First-principles data

When the gas-phase dissociative electron attachment e⁻ + BMe3(PH3) → BMe2(PH3) + CH3⁻ is calculated with PBE0-D3(BJ)//ωB97X-D3(BJ) (remark: not checked against measurements), the thermochemical reaction threshold ΔE(0 K) is 3.46 eV.

When the gas-phase dissociative electron attachment e⁻ + WEtF5 → WEtF4 + F⁻ is calculated with ωB97M-V//ωB97X-D3(BJ) (remark: not checked against measurements), the thermochemical reaction threshold ΔE(0 K) is 0.83 eV.

When the gas-phase dissociative ionization e⁻ + NiCpH → NiCp + H⁺ + 2 e⁻ is calculated with r²SCAN-D4//ωB97X-D3(BJ) (remark: not checked against measurements), the thermochemical reaction threshold ΔE(0 K) is 16.74 eV.

We ran ωB97M-V//ωB97X-D3(BJ) on the gas-phase dissociative ionization e⁻ + RuMeCl2 → RuCl2 + CH3⁺ + 2 e⁻ (remark: not checked against measurements) and found that its thermochemical reaction threshold ΔE(0 K) is 11.58 eV.

We ran B2GP-PLYP-D3(BJ)//ωB97X-D3(BJ) on the gas-phase dissociative ionization e⁻ + PO2Br → PO2 + Br⁺ + 2 e⁻ (remark: not checked against measurements) and found that its thermochemical reaction threshold ΔE(0 K) is 14.42 eV.

We ran B2GP-PLYP-D3(BJ)//ωB97X-D3(BJ) on the gas-phase dissociative ionization e⁻ + SiF2(OiPr) → SiF2⁺ + OiPr + 2 e⁻ (remark: not checked against measurements) and found that its thermochemical reaction threshold ΔE(0 K) is 13.65 eV.

When the gas-phase dissociative ionization e⁻ + InMe2(CH2tBu) → InMe2⁺ + CH2tBu + 2 e⁻ is calculated with r²SCAN-D4//ωB97X-D3(BJ) (remark: not checked against measurements), the thermochemical reaction threshold ΔE(0 K) is 8.21 eV.

We ran r²SCAN-D4//ωB97X-D3(BJ) on the gas-phase ion-pair formation e⁻ + Cu(acac)(PH3) → Cu(acac)⁻ + PH3⁺ + e⁻ (acac: acetylacetonato) (remark: not checked against measurements) and found that its thermochemical reaction threshold ΔE(0 K) is 10.83 eV.

When the gas-phase dissociative electron attachment e⁻ + c-C4F7 → c-C4F6⁻ + F (parent molecule: heptafluorocyclobutyl radical) is calculated with r²SCAN-D4//ωB97X-D3(BJ) (remark: not checked against measurements), the thermochemical reaction threshold ΔE(0 K) is 1.75 eV.

When the gas-phase dissociative electron attachment e⁻ + Al(OAc)3 → Al(OAc)2 + OAc⁻ is calculated with r²SCAN-D4//ωB97X-D3(BJ) (remark: not checked against measurements), the thermochemical reaction threshold ΔE(0 K) is 2.73 eV.

When the gas-phase dissociative ionization e⁻ + SnH2Ph → SnHPh⁺ + H + 2 e⁻ is calculated with B2GP-PLYP-D3(BJ)//ωB97X-D3(BJ) (remark: not checked against measurements), the thermochemical reaction threshold ΔE(0 K) is 9.61 eV.

When the gas-phase dissociative ionization e⁻ + Pd(acac) → Pd⁺ + acac + 2 e⁻ (acac: acetylacetonato) is calculated with ωB97M-V//ωB97X-D3(BJ) (remark: not checked against measurements), the thermochemical reaction threshold ΔE(0 K) is 10.67 eV.

We ran r²SCAN-D4//ωB97X-D3(BJ) on the gas-phase dissociative electron attachment e⁻ + GaMe2(NCO) → GaMe(NCO) + CH3⁻ (remark: not checked against measurements) and found that its thermochemical reaction threshold ΔE(0 K) is 3.08 eV.

When the gas-phase dissociative ionization e⁻ + SiBr(OMe)2 → Si(OMe)2⁺ + Br + 2 e⁻ is calculated with ωB97M-V//ωB97X-D3(BJ) (remark: not checked against measurements), the thermochemical reaction threshold ΔE(0 K) is 10.45 eV.

We ran B2GP-PLYP-D3(BJ)//ωB97X-D3(BJ) on the dipolar dissociation (DD) channel e⁻ + RuHCl → Cl⁻ + [RuH]⁺ + e⁻ (gas phase) (remark: not checked against measurements; a ground state's spin is unsure) and found that its thermochemical reaction threshold ΔE(0 K) is 8.12 eV.

We ran ωB97M-V//ωB97X-D3(BJ) on dissociative electron attachment to gas-phase AlCl(OH2) yielding rearranged Al(OH2)⁻ and Cl (remark: not checked against measurements) and found that its thermochemical reaction threshold ΔE(0 K) is 2.50 eV.